Calculations on the neutral v(V) defect in hexagonal CsVBr3 (No. 194) (30-atom simulation cell) with r2SCAN meta-GGA (remark: not the ground state) yield a net spin magnetic moment per cell of 13 μB and a maximum local spin moment of 2.416 μB.
Calculations on the In(Ti) defect in rhombohedral BTO (No. 160) (25% In substitution) with DFT (PBEsol) (remark: doubtful) yield a net spin magnetic moment per cell of 0.250 μB and a maximum local spin moment of 0.022 μB.
With PBE+D3(BJ), we obtain for the neutral V(Ag) defect (site 2 of 3) in monoclinic Ag3Cu5O4 (No. 10) (24-atom simulation cell) (remark: doubtful) a net spin magnetic moment per cell of 0.384 μB and a maximum local spin moment of 0.037 μB.
Calculations on the W(Ta) defect in ilmenite-type lithium tantalate (12.5% W substitution) with DFT (PBEsol) yield a net spin magnetic moment per cell of 1 μB and a maximum local spin moment of 0.587 μB.
With DFT (PBE), we obtain for the neutral V(P) defect in tetragonal Al2PSb (No. 115) (32-atom simulation cell) (remark: doubtful) a net spin magnetic moment per cell of 0.243 μB and a maximum local spin moment of 0.008 μB.
Calculations on a neutral Si vacancy (4-fold site) in OsSi (R3) (under +1% of biaxial strain in the (111) plane, 32-atom cell) with DFT (PBEsol) (remark: doubtful) yield a net spin magnetic moment per cell of 0.436 μB and a maximum local spin moment of 0.105 μB.
With r2SCAN+rVV10, we obtain for the As(Se) defect (site 1 of 3) in trigonal Ga4TeSe3 (No. 156) ((0001)-oriented, in-plane biaxial strain of +2.4%, 1 of 12 sites doped) (remark: doubtful) a net spin magnetic moment per cell of 0.437 μB and a maximum local spin moment of 0.039 μB.
With DFT (PBE), we obtain for a neutral Sb-on-Al antisite (site 2 of 3) in Ga2Al3Sb4As (Cm) (30-atom cell) (remark: doubtful) a net spin magnetic moment per cell of 0.221 μB and a maximum local spin moment of 0.023 μB.
With DFT (PBE), we obtain for the neutral V(Al) defect in α-sodium aluminate (No. 166) (52-atom simulation cell) a net spin magnetic moment per cell of 3 μB and a maximum local spin moment of 0.345 μB.
With DFT (PBEsol), we obtain for the neutral V(Mg) defect (site 1 of 3) in orthorhombic Mg2GeO4 (magnesium orthogermanate) (No. 74) (28-atom simulation cell) a net spin magnetic moment per cell of 2 μB and a maximum local spin moment of 0.257 μB.
With HSE03, we obtain for the Sb(Si) defect in β-silicon nitride (on 1 of 12 sublattice sites) (remark: doubtful) a net spin magnetic moment per cell of 0.000 μB and a maximum local spin moment of 0.000 μB.
Calculations on the neutral Ag(Sn) defect in orthorhombic BaAg2SnSe4 (No. 23) (32-atom simulation cell) with DFT (PBE) (remark: doubtful: the moment doesn't fit the electron count, so bands are partly filled on this k-mesh) yield a net spin magnetic moment per cell of 0.500 μB and a maximum local spin moment of 0.066 μB.
With DFT (PBE), we obtain for the neutral V(Mg) defect in trigonal MgCdSe2 (No. 156) (36-atom simulation cell) (remark: doubtful: the moment doesn't fit the electron count, so bands are partly filled on this k-mesh) a net spin magnetic moment per cell of 1.5 μB and a maximum local spin moment of 0.176 μB.
With DFT (PBEsol), we obtain for the neutral V(Zn) defect in orthorhombic MgZnSiO4 (No. 24) (28-atom simulation cell) a net spin magnetic moment per cell of 2 μB and a maximum local spin moment of 0.244 μB.
Calculations on the C(N) defect in tetragonal Mg2SnSiN4 (No. 82) (on 1 of 20 sublattice sites) with r2SCAN+D3(BJ)-ATM yield a net spin magnetic moment per cell of 1 μB and a maximum local spin moment of 0.400 μB.
Calculations on V substituting for Ti in Hf3ZrTi2N6 (P-1) (1 in 4) with DFT (PBEsol) (remark: doubtful) yield a net spin magnetic moment per cell of 0.725 μB.